Simulation summary

cubic AlOs in Pm-3m, Li impurity, chemical potentials bounded by the elemental phases or spontaneous vacancy formation, competing compounds not considered
functional: optB86b-vdW on r2SCAN geometries
remark: the same calculation in r2SCAN missed its lab check; this route is in doubt
equilibrium activation energy Q for diffusion via Os vacancies in the Os-rich limit, measured from its lowest-energy site: 3.94 eV
activation energy for Al-vacancy-mediated diffusion at equilibrium under Os-rich conditions, referenced to the most stable site: 6.22 eV
activation energy for Os-vacancy-mediated diffusion at equilibrium under Al-rich conditions, referenced to the most stable site: 3.20 eV
equilibrium activation energy Q for diffusion via Al vacancies in the Al-rich limit, measured from its lowest-energy site: 8.43 eV